Computed values

When a surface O atom (bonded to Si, and to Mo of the adsorbate; 0.4 Å below the adsorbate-free surface's top heavy atom) beside the adsorbed product of the step O-H* + Mo(NMe2)4 → O-Mo(NMe2)3* + HNMe2 on α-cristobalite SiO2(101) with 4.9 single silanols per nm² (coverage 0.61 per nm²) is calculated with r²SCAN+rVV10 (remark: the product may have lower forms), the bond length O-Si is 1.60 Å and the bond length O-Mo (to the adsorbate) is 1.92 Å.